First-principles data

scheelite-type NaBiW2O8 in I-4, #82 / r2SCAN meta-GGA / electron density-of-states effective mass: 4.9 m_0 / electron effective density of states (Nc) at 300 K: 2.7e+20 per cm³ / CB1–CB2 separation: 0.74 eV / m_h*: 1.8 m_0 / density of states effective mass of holes: 3.8 m_0 / N_v at 300 K: 1.8e+20 per cm³
tantalum nickel boride TaNi2B4 in Immm, #71 / r2SCAN meta-GGA / N_5d(E_F) of Ta in states/(eV·Ta atom): 0.33 / N_3d(E_F) of Ni in states/(eV·Ni atom): 0.73 / N_2p(E_F) of B in states/(eV·B atom): 0.18
cesium potassium phosphide CsK2P2 in C2/m, #12 / r2SCAN+rVV10 / magnetic moment per atom: 0.1 μB per atom
Y5Rh2Ir intermetallic in Pbam, #55 / r2SCAN meta-GGA / λ at the reflectance dip: 600 nm / R_min at the reflectivity dip: 46 %
Ir2Se3 in R-3c / r2SCAN meta-GGA / formation energy from the elements: -0.3 eV per atom
CaLa2Cu2Al7 in R-3m / r2SCAN meta-GGA / plasma frequency ω_p: 4.13 eV / rms Fermi velocity ⟨v_F²⟩^(1/2): 5.72 ×10⁵ m/s / resistivity–mean free path product (ρλ): 17.4 ×10⁻¹⁶ Ω m² / minimum plasma frequency: 3.62 eV / ω_p,max: 4.36 eV / ρ_0λ along the best axis: 15.3 ×10⁻¹⁶ Ω m²
PrNdO2(CN2) in P3m1, #156 / r2SCAN meta-GGA (remark: 4f levels left out) / energy above the hull (EAH): 1 meV/atom / ρ: 5.31 g/cm^3
Y6AsTe3Se2 in C2/m, #12 / r2SCAN+rVV10 / bulk modulus B_0: 74 GPa